Simulation summary

Ca8Ir2Cu intermetallic (Cm) / r2SCAN / mean atomic volume: 29.5 Å3/atom
NiMgKAtO6 (P312) / r2SCAN+U / effective mass of holes in the a–b plane: 8.6 m₀
CoAlAm3S7 (P63) / r2SCAN / on-site magnetic moment m_Co: 0.49 Bohr magnetons / on-site magnetic moment m_Am: 6.00 Bohr magnetons
MoPd4Pt5 intermetallic (P4/mmm) / r2SCAN / ρλ product along the least favorable axis: 19.3 ×10⁻¹⁶ Ω m²
CaLaSn4 intermetallic (Cmcm) / r2SCAN / unscreened free-electron (Drude) plasma energy: 3.23 eV / minimum unscreened plasma energy over polarizations: 2.50 eV / first (lowest) plasmon energy: 12.89 eV / localized surface plasmon resonance quality factor −ε1/ε2 at 633 nm: 0.28 / solar energy absorption of an opaque layer: 36 % / T_lum (film thickness 10 nm): 20 %
Co2Ni5Pt intermetallic (Pbam) / r2SCAN+SOC / cobalt orbital moment m_orb for S ∥ a: 0.091 Bohr magnetons / platinum orbital moment m_orb for S ∥ a: 0.095 Bohr magnetons / orbital moment μL of Co for b-axis magnetisation: 0.091 Bohr magnetons / orbital moment μL of Pt for b-axis magnetisation: 0.091 Bohr magnetons
Tl2CsSbBr6 (R3) / r2SCAN shifted to the HSE06 gap+SOC / refractive index in the long-wavelength limit: 2.07 / optical dielectric constant: 4.30 / refractive index at a wavelength of 589 nm: 2.21 / optical birefringence (λ → ∞): 0.021 / Δn at 589 nm: 0.025 / Abbe number: 9.9
CaBa3P2Br2 (Cm) / r2SCAN+rVV10 / calculated energy band gap: 1.49 eV
Li3Cu3Ta2S8 (lithium copper tantalum sulfide) (I222) / r2SCAN / m*h,a: 0.90 m₀ / c-axis hole mass mh,c: 25 m₀
Y6PaO12 (R-3) / r2SCAN / ρλ product along the least favorable axis: 82.1 ×10⁻¹⁶ Ω m² / degree of transport spin polarisation: -99 %
SrCaCdAs2 (strontium calcium cadmium arsenide) (Cmc2_1) / HSE06 / calculated smallest direct gap: 1.38 eV / calculated band-gap energy (incl. SOC): 1.31 eV
Sr3CaPa2N6 (strontium calcium protactinium nitride) (C2/m) / HSE06 / calculated energy band gap: 1.99 eV
CsK2Ag2Cl7 (cesium potassium silver chloride) (I4/mmm) / r2SCAN+rVV10 / formation energy from the elements: -1.51 eV per atom
CuPdO2 (copper palladium oxide) (Pmna) / r2SCAN / B/G: 4.20 / speed of longitudinal sound waves: 5.62 km/s / transverse sound velocity: 2.39 km/s / average sound velocity: 2.70 km/s / Debye temperature TD: 356 K / lower limit of lattice thermal conductivity: 1.1 W/mK
BaSr2ZnO4 (Cmcm) / r2SCAN+SOC / SOC-induced valence-band spin splitting: 0.00 meV / k-linear spin-splitting coefficient of the valence band: 0.00 eV Å / conduction band spin-splitting energy: 0.00 meV / spin-splitting coefficient α for conduction electrons: 0.00 eV Å
KTl2MgF5 (potassium thallium magnesium fluoride) (Immm) / r2SCAN / zz component of the Mg electric-field-gradient tensor in its principal axis system: -0.22 ×10²¹ V/m² / (Vxx − Vyy)/Vzz at the Mg site: 0.43 / absolute value of eQV_zz/h at the magnesium nucleus: 1.05 MHz / position of the highest-frequency peak in the magnesium NQR spectrum: 0.305 MHz